Computed values

Compound & Symmetry & Method & Interband ε2 (0.5 eV) & Interband ε2 (0.75 eV) & Interband ε2 (1 eV) & Interband ε2 (1.25 eV) & Interband ε2 (1.5 eV) & Interband ε2 (2 eV) \\
\hline
Ca2MgPt2Sn3 & #8 & r2SCAN & 41 & 33 & 28 & 20 & 19 & 17 \\